Computed values

* cubic Tb-Cu-Cd compound TbCu4Cd (F-43m): r²SCAN (remark: 4f moments left out) magnetic moment per atom 0.00 μB/atom